{"compound": "scandium trialuminide", "space_group": "Pm-3m", "system": "Vac_Sc-F_i", "method": "r2SCAN", "remark": "not checked against measurements", "E_f − E_f,min for F sites, Al-rich limit bounded by zero native defect formation energy [eV]": 0.00, "E_f − E_f,min for F sites, Sc-rich limit bounded by zero native defect formation energy [eV]": 2.11, "ΔEf relative to the most stable F site (midpoint chemical potentials) [eV]": 0.39}